According to PBE, a (110)-oriented surface of TiWNi2 intermetallic [P4/mmm, tetragonal] (5.6 Å thin film) has a computed band gap Eg of 0.0 eV.
According to PBE, a (010)-oriented surface of rhodium cobalt arsenide RhCoAs [Pnma, orthorhombic] (5.7 Å thin film) has a computed band gap Eg of 0.0 eV.
According to LDA, ordered Al0.5Ga0.5As [Cm, monoclinic] has a computed band gap Eg of 0.9 eV.
According to WC, Hf2Zr2CN3 [Cmmm] has a computed band gap Eg of 0.0 eV.